Calculated properties

Crystal  Symmetry  Functional  Remark  Hole mass (harmonic mean over directions) [m_e]
Ca4AsSeSCl  I-4m2  r²SCAN+D3(BJ)  doubtful  0.569
Mg₆S₅Se  C2/m, monoclinic  r²SCAN  -  0.511